{"compound": "(001)-oriented NiNbGe surface", "space_group": "#139", "system": "slab thickness = 12.9 Å", "method": "DFT-r2SCAN", "density of states within about 0.2 eV of the Fermi level [states/eV per atom]": 0.767}
{"compound": "TiSbSe4", "space_group": "C2/m", "method": "HSE06+D3(BJ)", "density of states within about 0.2 eV of the Fermi level [states/eV per atom]": 0.272}